crystal, space group, system, functional, remark, result
Hf1 O2, Pca2_1, "strontium–strontium complex (Sr_Hf–Sr_Hf), charge 0, spin 1, about C1 symmetry, nucleus: Sr with 8 O at 2.32 to 3.02 Å, part of the defect, 2.32 Å from the atom with the most spin", DD-PBE0 on HSE06 geometries, the electron may be partly the host's own; the isotropic part lacks core polarization, isotropic ⁸⁷Sr hyperfine coupling a -11.2 MHz; axial ⁸⁷Sr hyperfine coupling b (A∥ = a + 2b) -3.42 MHz
cubic BAs, -, "substitutional fluorine impurity at the arsenic site (F_As), neutral, F relaxed off-center", r²SCAN + T-matrix, not checked against measurements, "lowest resonant phonon-scattering frequency (sharp or broad, from the scattering phase shifts) 3.4 THz"
the reaction HCOOH* → CHOH* + O* on Ir(111) precovered with 7.8 CO per nm², -, 1.03 nm² cell, harmonic transition-state theory on rev-vdW-DF2, "this method missed its lab check on clean surfaces' barriers; the layer rearranges into a higher form than its reference, and a lower one may exist; the barrier may be too high, as the path starts above the reactants' lowest state", "log10 of the backward rate constant in s⁻¹ (300 °C, per site at unit coverages) 5.6"
bixbyite In2O3, Ia-3, "Al on In's site next to Zn on In's site, charge 0, spin 1/2, on the In site with 6 O at a mean 2.18 Å and the In site with 6 O at a mean 2.19 Å, about C1 symmetry, nucleus: In with 6 O at 2.11 to 2.28 Å, 4.69 Å from the atom with the most spin", DD-PBE0 on HSE06 geometries, "a lower, rearranged state exists; the isotropic part lacks core polarization", isotropic ¹¹⁵In hyperfine coupling a -35.8 MHz; axial ¹¹⁵In hyperfine coupling b (A∥ = a + 2b) 2.44 MHz